P_{O} (site 3 of 4) in Ba2WO5 (Pnma, #62) (1/20 substitution) was studied in hybrid DFT (HSE06), where its calculated electronic gap between occupied and empty levels equals 0.000 eV.
Within hybrid DFT (HSE06), Va_{Ge}× (next to 1 Si and 3 Sn) in Si3Ge2Sn (Pm, #6) (periodic cell with 24 atoms) is found to have a calculated electronic gap between occupied and empty levels of 0.000 eV.
Within hybrid DFT (HSE06), Sn4GeS4Se (Cm) is found to have a calculated electronic gap between occupied and empty levels of 0.191 eV.
Within DFT (r2SCAN), Po_{Pb}× in rock-salt PbPo (periodic cell with 32 atoms) is found to have a calculated electronic gap between occupied and empty levels of 0.000 eV.
In2Ga6N7As (P3m1, #156) was studied in N12, where its calculated electronic gap between occupied and empty levels equals 0.000 eV.
Within DFT-PBEsol, Zn substituting for In in InCuHfSe3 (Cmcm) (1 in 6) is found to have a calculated electronic gap between occupied and empty levels of 0.000 eV.
A neutral Al vacancy in GaAlP2 (P3m1) (36-atom cell) was studied in PBE0 (remark: doubtful), where its calculated electronic gap between occupied and empty levels equals 1.442 eV.
Mg_{In} (site 2 of 6) in ordered In0.75Ga0.25As0.875Sb0.125 (Cm, #8) (1/18 substitution) was studied in hybrid DFT (HSE06), where its calculated electronic gap between occupied and empty levels equals 0.000 eV.